DFT results

With r²SCAN, we obtain for intermetallic Ag₅Al₄ [#139] a reflectance (450 nm) of 67 %, a reflectance (550 nm) of 67 %, a reflectance (633 nm) of 74 % and a reflectance (650 nm) of 75 %.
With r²SCAN, we obtain for intermetallic Pd₈CuZn₂ [#12] a reflectance (450 nm) of 57 %, a reflectance (550 nm) of 62 %, a reflectance (633 nm) of 65 % and a reflectance (650 nm) of 65 %.
Calculations on intermetallic Mg₄GaSn₄ [#139] with r²SCAN yield a reflectance (450 nm) of 83 %, a reflectance (550 nm) of 82 %, a reflectance (633 nm) of 82 % and a reflectance (650 nm) of 82 %.
Calculations on intermetallic Nb₂WCr [#123] with r²SCAN yield a reflectance (450 nm) of 57 %, a reflectance (550 nm) of 55 %, a reflectance (633 nm) of 56 % and a reflectance (650 nm) of 56 %.
Calculations on intermetallic La₂PtZn₂ [#12] with r²SCAN yield a reflectance (450 nm) of 46 %, a reflectance (550 nm) of 56 %, a reflectance (633 nm) of 67 % and a reflectance (650 nm) of 68 %.
With r²SCAN, we obtain for YMgPd5Si2 [P4/mmm] a reflectance (450 nm) of 58 %, a reflectance (550 nm) of 62 %, a reflectance (633 nm) of 61 % and a reflectance (650 nm) of 62 %.
With r²SCAN, we obtain for intermetallic Mg₂Pd₅Au [#55] a reflectance (450 nm) of 58 %, a reflectance (550 nm) of 55 %, a reflectance (633 nm) of 57 % and a reflectance (650 nm) of 57 %.
Calculations on Hf2Co2In [Immm] with r²SCAN yield a reflectance (450 nm) of 50 %, a reflectance (550 nm) of 51 %, a reflectance (633 nm) of 54 % and a reflectance (650 nm) of 55 %.
Calculations on intermetallic Sr₂Pd₂In [#15] with r²SCAN yield a reflectance (450 nm) of 47 %, a reflectance (550 nm) of 59 %, a reflectance (633 nm) of 61 % and a reflectance (650 nm) of 61 %.
Calculations on intermetallic CaAu₃AlSn [#15] with r²SCAN yield a reflectance (450 nm) of 67 %, a reflectance (550 nm) of 68 %, a reflectance (633 nm) of 70 % and a reflectance (650 nm) of 70 %.
Calculations on the rhodium germanide Rh₅Ge₃ [#55] with r²SCAN yield a reflectance (450 nm) of 53 %, a reflectance (550 nm) of 56 %, a reflectance (633 nm) of 58 % and a reflectance (650 nm) of 58 %.
With r²SCAN, we obtain for intermetallic MnRhCu₂ [#123] a reflectance (450 nm) of 62 %, a reflectance (550 nm) of 61 %, a reflectance (633 nm) of 62 % and a reflectance (650 nm) of 62 %.
Calculations on intermetallic EuMnBi₂ [#139] with r²SCAN+rVV10 yield a reflectance (450 nm) of 41 %, a reflectance (550 nm) of 39 %, a reflectance (633 nm) of 42 % and a reflectance (650 nm) of 43 %.
Calculations on the hafnium aluminum carbide Hf₄AlC₂ [#63] with r²SCAN yield a reflectance (450 nm) of 43 %, a reflectance (550 nm) of 41 %, a reflectance (633 nm) of 44 % and a reflectance (650 nm) of 44 %.
With r²SCAN, we obtain for Sc₆PtAs₂Se₃ [#12] a reflectance (450 nm) of 35 %, a reflectance (550 nm) of 29 %, a reflectance (633 nm) of 29 % and a reflectance (650 nm) of 29 %.
Calculations on the terbium rhenium boride Tb₂ReB₆ [#55] with r²SCAN yield a reflectance (450 nm) of 41 %, a reflectance (550 nm) of 42 %, a reflectance (633 nm) of 40 % and a reflectance (650 nm) of 41 %.
With r²SCAN, we obtain for intermetallic La₃Mg₇In₂ [#166] a reflectance (450 nm) of 59 %, a reflectance (550 nm) of 65 %, a reflectance (633 nm) of 68 % and a reflectance (650 nm) of 68 %.
With r²SCAN, we obtain for Y₃MgAgAu₂Ga₂ [#38] a reflectance (450 nm) of 56 %, a reflectance (550 nm) of 54 %, a reflectance (633 nm) of 59 % and a reflectance (650 nm) of 60 %.
With r²SCAN, we obtain for Sc2Pt9Bi [P4/mmm] a reflectance (450 nm) of 62 %, a reflectance (550 nm) of 59 %, a reflectance (633 nm) of 57 % and a reflectance (650 nm) of 56 %.
With r²SCAN, we obtain for HfPd5Zn [P4/mmm] a reflectance (450 nm) of 63 %, a reflectance (550 nm) of 52 %, a reflectance (633 nm) of 45 % and a reflectance (650 nm) of 45 %.
Calculations on intermetallic Ru₂AlSn [#123] with r²SCAN yield a reflectance (450 nm) of 45 %, a reflectance (550 nm) of 41 %, a reflectance (633 nm) of 34 % and a reflectance (650 nm) of 33 %.
With r²SCAN, we obtain for Ag₄Te₃S₈ [#166] a reflectance (450 nm) of 48 %, a reflectance (550 nm) of 43 %, a reflectance (633 nm) of 42 % and a reflectance (650 nm) of 42 %.
With r²SCAN, we obtain for FeCo2 [I4/mmm] a reflectance (450 nm) of 48 %, a reflectance (550 nm) of 47 %, a reflectance (633 nm) of 55 % and a reflectance (650 nm) of 57 %.
With r²SCAN+rVV10, we obtain for La₄Bi₂AsSe [#10] a reflectance (450 nm) of 36 %, a reflectance (550 nm) of 34 %, a reflectance (633 nm) of 32 % and a reflectance (650 nm) of 33 %.
With r²SCAN, we obtain for intermetallic Zr₃Pt₂ [#127] a reflectance (450 nm) of 49 %, a reflectance (550 nm) of 57 %, a reflectance (633 nm) of 62 % and a reflectance (650 nm) of 62 %.
Calculations on the yttrium zirconium nitride Y₂Zr₂N₃ [#12] with r²SCAN yield a reflectance (450 nm) of 37 %, a reflectance (550 nm) of 40 %, a reflectance (633 nm) of 40 % and a reflectance (650 nm) of 42 %.
Calculations on the titanium gallium germanide Ti₆GaGe [#187] with r²SCAN yield a reflectance (450 nm) of 52 %, a reflectance (550 nm) of 57 %, a reflectance (633 nm) of 54 % and a reflectance (650 nm) of 53 %.
Calculations on the scandium zirconium silicide ScZrSi [#129] with r²SCAN yield a reflectance (450 nm) of 52 %, a reflectance (550 nm) of 54 %, a reflectance (633 nm) of 49 % and a reflectance (650 nm) of 49 %.
With r²SCAN, we obtain for intermetallic LaMg₅Ga₂ [#71] a reflectance (450 nm) of 65 %, a reflectance (550 nm) of 65 %, a reflectance (633 nm) of 62 % and a reflectance (650 nm) of 63 %.
Calculations on intermetallic Mg₃Ni₂RhIn₃ [#189] with r²SCAN yield a reflectance (450 nm) of 48 %, a reflectance (550 nm) of 49 %, a reflectance (633 nm) of 57 % and a reflectance (650 nm) of 59 %.
With r²SCAN, we obtain for intermetallic Eu₂ZnGa [#225] a reflectance (450 nm) of 58 %, a reflectance (550 nm) of 51 %, a reflectance (633 nm) of 50 % and a reflectance (650 nm) of 50 %.
With r²SCAN, we obtain for the titanium indium gallium nitride Ti₄InGaN₂ [#187] a reflectance (450 nm) of 51 %, a reflectance (550 nm) of 55 %, a reflectance (633 nm) of 53 % and a reflectance (650 nm) of 53 %.